* single Pt adatom at a close-packed step of V(110): r2SCAN+rVV10 energy at the lower step edge relative to the terrace -0.395 eV
* single adatom of In at a step of type A (square microfacet) on Ag(111): PBEsol energy at the lower step edge relative to the terrace -0.571 eV
* Pt/Ru(0001) (single adatom, B step, triangular microfacet): RPBE energy at the lower step edge relative to the terrace -0.602 eV
* Ir/Al(111) (single adatom, B step, triangular microfacet): RPBE (remark: the adatom is metastable, as it's lower once it enters or rearranges the surface) energy at the lower step edge relative to the terrace -1.298 eV